Simulation summary

Compound & System & Functional & Remark & Result \\
\hline
low-density amorphous structure of InGaZnO$_4$ at 5.24 grams per cubic centimetre & O atom (bonded to 1 In, 2 Ga and 1 Zn at 1.87 to 2.42 Å), no defects, quench #2 & r²SCAN with semicore states & such values missed their lab check; a learned potential made the glass & ¹⁷O quadrupole coupling constant (C_Q) 3.03 MHz \\
non-crystalline In-Ga oxide of metal composition In:Ga = 1:1 & O atom (bonded to 2 In and 1 Ga; 3.34 Å from the defect) at an O vacancy (charge +2; the missing O was bonded to 2 In and 1 Ga; nearest metals In at 2.1 Å, In at 2.4 Å, Ga at 2.6 Å, Ga at 3.6 Å and In at 3.7 Å) & LAK on r²SCAN geometries & such values missed their lab check; a learned potential made the glass; includes a lasting rearrangement of the glass & ¹⁷O quadrupole coupling constant (C_Q) 3.67 MHz \\
non-crystalline In-Ga oxide of metal composition In:Ga = 2:1 & O atom (bonded to 3 In; 2.98 Å from the defect) at interstitial H (charge -1; as H on metal; nearest metals Ga at 1.8 Å, In at 1.8 Å, In at 2.9 Å, Ga at 3.0 Å and Ga at 3.3 Å) & HSE06 on r²SCAN geometries & such values missed their lab check; a learned potential made the glass; usually not the lowest form at this charge; the sign means little, as η is near 1 & ¹⁷O quadrupole coupling constant (C_Q) -2.88 MHz \\
a-In–Ga–Zn–O with cation ratio In:Ga:Zn = 4:2:3 & O atom (bonded to 1 In and 2 Ga; 3.79 Å from the defect) at an O vacancy holding one H (charge +1; as H on metal; the missing O was bonded to 2 In and 1 Zn; nearest metals In at 2.0 Å, Zn at 2.1 Å, In at 2.1 Å, Ga at 3.5 Å and In at 3.5 Å) & HSE06 on r²SCAN geometries & such values missed their lab check; a learned potential made the glass & ¹⁷O quadrupole coupling constant (C_Q) 3.48 MHz \\
a-In–Ga–Zn–O with cation ratio In:Ga:Zn = 5:1:6 & O atom (of a hydroxyl; neighbours Zn at 2.05 Å (which has 4 O), In at 2.15 Å (4 O), Zn at 2.24 Å (5 O); H at 0.974 Å; 0.97 Å from the defect) at interstitial H (charge -1; as a hydroxyl; nearest metals Zn at 2.4 Å, Zn at 2.5 Å, In at 2.5 Å, Zn at 2.5 Å and In at 2.9 Å) & LAK on r²SCAN geometries & such values missed their lab check; a learned potential made the glass; metals trap two of the electrons, and in HSE06 such forms are almost never as stable as charge +1; includes a lasting rearrangement of the glass; the sign means little, as η is near 1 & ¹⁷O quadrupole coupling constant (C_Q) 6.04 MHz; electric field gradient asymmetry parameter 0.97 \\
non-crystalline Ga-Zn oxide of metal composition Ga:Zn = 1:1 & O atom (of a hydroxyl; neighbours Zn at 1.97 Å (which has 4 O), Zn at 1.98 Å (4 O), Zn at 2.26 Å (4 O); H at 0.973 Å; 0.97 Å from the defect) at interstitial H (charge -1; as a hydroxyl; nearest metals Zn at 2.5 Å, Ga at 2.6 Å, Zn at 2.6 Å, Zn at 2.6 Å and Zn at 2.6 Å) & HSE06 on r²SCAN geometries & such values missed their lab check; a learned potential made the glass; it may ionize in a larger cell; metals trap two of the electrons, and in HSE06 such forms are almost never as stable as charge +1; includes a lasting rearrangement of the glass & ¹⁷O quadrupole coupling constant (C_Q) -5.79 MHz; electric field gradient asymmetry parameter 0.68 \\
a-In–Ga–Zn–O with cation ratio In:Ga:Zn = 1:1:4 & O atom (bonded to 1 In and 3 Zn at 1.97 to 2.21 Å), no defects, quench #2 & LAK on r²SCAN geometries & such values missed their lab check; a learned potential made the glass & ¹⁷O quadrupole coupling constant (C_Q) -2.30 MHz \\
non-crystalline In-Zn oxide of metal composition In:Zn = 1:3 & O atom (bonded to 1 In and 3 Zn; 3.01 Å from the defect) at an O vacancy (charge 0; the missing O was bonded to 2 In and 2 Zn; nearest metals In at 1.7 Å, Zn at 2.3 Å, In at 2.5 Å, Zn at 2.6 Å and Zn at 3.1 Å) & r²SCAN & such values missed their lab check; a learned potential made the glass; it may ionize in a larger cell; includes a lasting rearrangement of the glass & ¹⁷O quadrupole coupling constant (C_Q) 2.64 MHz; electric field gradient asymmetry parameter 0.71 \\
amorphous Ga-Zn oxide (Ga:Zn = 5:1) & O atom (bonded to 3 Ga; 3.84 Å from the defect) at an O vacancy (charge 0; the missing O was bonded to 2 Ga and 2 Zn; nearest metals Ga at 1.5 Å, Ga at 1.7 Å, Zn at 2.5 Å, Zn at 2.6 Å and Ga at 3.3 Å) & HSE06 on r²SCAN geometries & such values missed their lab check; a learned potential made the glass & ¹⁷O quadrupole coupling constant (C_Q) -5.83 MHz \\
a-In–Ga–Zn–O with cation ratio In:Ga:Zn = 1:3:2 & O atom (bonded to 2 In, 1 Ga and 1 Zn; 3.92 Å from the defect) at an O vacancy holding one H (charge +1; as H on metal; the missing O was bonded to 1 In and 2 Ga; nearest metals Ga at 1.9 Å, Ga at 1.9 Å, In at 2.7 Å, Zn at 3.4 Å and In at 3.5 Å) & HSE06 on r²SCAN geometries & such values missed their lab check; a learned potential made the glass & ¹⁷O quadrupole coupling constant (C_Q) -2.57 MHz \\
a-In–Ga–Zn–O with cation ratio In:Ga:Zn = 1:1:2 & O atom (bonded to 2 In, 1 Ga and 1 Zn at 1.86 to 2.23 Å), no defects, quench #2 & HSE06 on r²SCAN geometries & such values missed their lab check; a learned potential made the glass & ¹⁷O quadrupole coupling constant (C_Q) 3.03 MHz \\
a-In–Ga–Zn–O with cation ratio In:Ga:Zn = 3:1:1 & O atom (bonded to 3 In and 1 Zn; 3.08 Å from the defect) at an O vacancy holding two H (charge 0; as two H on metals; the missing O was bonded to 1 In and 3 Zn; nearest metals Zn at 1.9 Å, Zn at 2.1 Å, In at 2.1 Å, Zn at 2.8 Å and Zn at 3.3 Å) & r²SCAN & such values missed their lab check; a learned potential made the glass & ¹⁷O quadrupole coupling constant (C_Q) -2.23 MHz; electric field gradient asymmetry parameter 0.53 \\
non-crystalline In-Zn oxide of metal composition In:Zn = 1:1 & O atom (bonded to 3 In and 1 Zn; 2.91 Å from the defect) at an O vacancy holding one H (charge +1; as H on metal; the missing O was bonded to 4 In; nearest metals In at 2.1 Å, In at 2.1 Å, In at 2.4 Å, In at 2.5 Å and In at 3.6 Å) & LAK on r²SCAN geometries & such values missed their lab check; a learned potential made the glass & ¹⁷O quadrupole coupling constant (C_Q) 1.17 MHz \\
a-In–Ga–Zn–O with cation ratio In:Ga:Zn = 4:1:1 & O atom (bonded to 2 In and 1 Zn at 1.89 to 2.14 Å), no defects, quench #4 & HSE06 on r²SCAN geometries & such values missed their lab check; a learned potential made the glass & ¹⁷O quadrupole coupling constant (C_Q) 4.40 MHz \\
a-In–Ga–Zn–O with cation ratio In:Ga:Zn = 2:3:1 & O atom (bonded to 4 In; 2.33 Å from the defect) at an O vacancy holding two H (charge 0; as two H on metals; the missing O was bonded to 2 In, 1 Ga and 1 Zn; nearest metals In at 1.8 Å, Ga at 2.1 Å, Zn at 2.4 Å, In at 2.4 Å and In at 3.4 Å) & HSE06 on r²SCAN geometries & such values missed their lab check; a learned potential made the glass & ¹⁷O quadrupole coupling constant (C_Q) 4.17 MHz \\
amorphous In$_2$O$_3$ & O atom (bonded to 3 In; 2.57 Å from the defect) at an O vacancy (charge +2; the missing O was bonded to 4 In; nearest metals In at 2.1 Å, In at 2.2 Å, In at 2.3 Å, In at 2.7 Å and In at 3.5 Å) & LAK on r²SCAN geometries & such values missed their lab check; a learned potential made the glass; the structure isn't a minimum in HSE06; includes a lasting rearrangement of the glass & ¹⁷O quadrupole coupling constant (C_Q) 5.64 MHz \\